Computed values

Task: estimate the DFT-r2SCAN result for MgSn2Ge3O6 (space group Pmm2).
Answer: effective mass of electrons 0.53 m_0

Q: What does PBE+D3(BJ) give for a two-dimensional crystal of HfSn2Se6 (space group C2/m) (2-layer stack) (remark: doubtful: the gap is so narrow that the bands may be inverted)?
A: The effective mass of electrons is 0.78 m_0.